DFT results

## a-SiO2 slab with 4.1 surface OH per nm², HfI4 adsorbed on a full inhibitor layer of bis(dimethylamino)dimethylsilane (bound by SiMe2(NMe2)2 + H* → SiC4H12N* + C2H7N; 2.1 per nm²), less one molecule per cell,, 1.45 nm² cell
rev-vdW-DF2//r²SCAN+rVV10 results
remark: not checked against measurements; one patch of a glass that a learned potential made; the reference layer relaxed to a lower form; the slab has a lower form
molecular adsorption energy (negative if bound): -0.52 eV

## clean (0001) surface of ruthenium, bis(ethylcyclopentadienyl)ruthenium adsorbed on a full inhibitor layer of 1,3-dimethylimidazol-2-ylidene (bound by IMe → C5H7N2* + ½ H2; 3.8 per nm²), 1.57 nm² cell
rev-vdW-DF2//r²SCAN+rVV10 results
remark: not checked against measurements
molecular adsorption energy (negative if bound): -0.59 eV

## clean (110) surface of tungsten, MoCl5 adsorbed on a full inhibitor layer of diethyl disulfide (bound by Et2S2 → 2 C2H5S*; 2.7 per nm²), 1.48 nm² cell
rev-vdW-DF2//r²SCAN+rVV10 results
remark: not checked against measurements; the inhibitors move aside, over an unknown barrier
molecular adsorption energy (negative if bound): -3.64 eV

## a-Si3N4 with an areal density of 4.3 per nm² for NH2 and 4.3 per nm² for NH, (ethylcyclopentadienyl)(pyrrolyl)ruthenium adsorbed on a full inhibitor layer of acetylacetone (enol) (bound by Hacac + NH2* → C5H7O2* + NH3; 3.4 per nm²), less one molecule per cell,, 1.16 nm² cell
ωB97M-V//r²SCAN+rVV10 results
remark: not checked against measurements; one patch of a glass that a learned potential made; the slab has a lower form
molecular adsorption energy (negative if bound): -1.01 eV

## bare TiN(100), dicarbonyl(methylcyclopentadienyl)(nitrosyl)molybdenum adsorbed on a full inhibitor layer of bis(dimethylamino)dimethylsilane (bound by SiMe2(NMe2)2 → SiC4H12N* + C2H6N*; 1.1 per nm²), 1.78 nm² cell
optB88-vdW//r²SCAN+rVV10 results
remark: not checked against measurements; it binds more strongly between the inhibitors
molecular adsorption energy (negative if bound): -1.37 eV